We ran mBEEF on trigonal InMnGaCl$_{6}$ (P312, trigonal) (FM ordering) and found that its net magnetic moment is 0.56 μB/atom.

We ran rVV10 on triclinic C$_{6}$H$_{17}$AsN$_{2}$O$_{5}$ (P-1, triclinic) (remark: doubtful: the cell isn't fully relaxed) and found that its theoretical smallest direct gap is 3.533 eV.